Computed values

Formula & System & Functional & Result \\
\hline
gaseous TiCl4(py)⁺ & doublet, cation of: tetrachloro(pyridine)titanium & ωB97X-D3(BJ) & Hirshfeld partial charge on titanium 0.44 e; Hirshfeld q$_{min}$(Cl) -0.02 e; most positive chlorine Hirshfeld atomic charge 0.08 e; Hirshfeld fragment charge, pyridine 0.47 e; Hirshfeld spin density on Ti 0.01; lowest Hirshfeld spin population on a single Cl atom 0.00 \\
gaseous TiH(iPr)3⁺ & doublet, rearranged, cation of: hydridotriisopropyltitanium & ωB97X-D3(BJ) & Hirshfeld partial charge on titanium 0.38 e; Hirshfeld spin density on Ti 0.93 \\